Computed values

[DFT (r2SCAN)] MnGa4 (Im-3m), +1.2% biaxial strain in the (001) plane: net magnetic moment = 0.0 μB/atom